PbTe (P42/mnm), on the lattice of HgTe | DFT (PBEsol) | lowest optical phonon frequency at Γ (imaginary shown as negative): -54.64 cm-1
ordered KAlSe1.5S0.5 (P1) | DFT (PBEsol) | volume: 32.5 Å^3/atom
HfSr6O8 (Fm-3m) | evGW0@r2SCAN | calculated energy gap: 5.57 eV
Al2CuPt (I-4m2) | DFT (PBEsol) | volume: 13.6 Å^3/atom
Sn2Pd2Ba (C2/m), +2.4% uniaxial strain along [100] | r2SCAN meta-GGA | volume: 25.6 Å^3/atom
YNa3O3 (Pm-3m) | DFT (PBEsol) | C44: 49.09 GPa | ν_VRH: 0.236 | longitudinal acoustic velocity (polycrystalline average): 6.980 km/s | S-wave velocity of the polycrystalline material: 4.104 km/s | Debye characteristic temperature from elastic data: 558.6 K
Ag4CaBi2 (R-3m) | TM | density of states N(E) averaged over approximately EF ± 0.2 eV: 0.192 states/eV per atom
tetragonal zircon VBiO4 | HSE06+BSE | lowest direct exciton binding energy: 0.470 eV | energy of the lowest optically active exciton: 3.265 eV | n at 589 nm including e–h interaction: 2.470; vs experiment: VBiO4 (phase not stated): refractive index 2.45 (single crystal, at 670 nm, mean refractive index)
anti-rutile Ti2N | PET-OMat-S (machine-learned potential) | maximum zone-centre phonon frequency ω_max of the modelled cell: 619.0 cm-1
Ca2SCl2 (P-3m1) | AFQMC | energy of cohesion: 4.495 eV per atom
CoCsO2 (P4/nmm) | DFT (PBEsol) (remark: not the ground state; doubtful: it relaxed to a cell whose proportions differ from the given one's by over 8%) | magnetic moment per atom: 0.98 μB/atom
WTaSe2Te2 (P3m1) | rVV10 (remark: without LO-TO splitting) | highest optical phonon frequency at Γ: 255 cm-1
ordered In0.4Al0.6As (I-4m2) | r2SCAN+SOC | volume: 24.9 Å^3/atom
MgCd3Zn3Se7 (R3m) | HSE06 hybrid DFT | calculated energy gap: 1.86 eV
Zn2PtTi3 (P4mm) | DFT (PBEsol) | bulk resistivity × MFP, basal plane: 13.02 10⁻¹⁶ Ω m² | ρλ figure of merit for c-axis transport: 117.7 10⁻¹⁶ Ω m² | ν_VRH: 0.321
AlGa3As3N (Pmm2), on the lattice of Ga3AlP3N | DFT-LDA | density of states N(E) averaged over approximately EF ± 0.2 eV: 0.042 states/eV per atom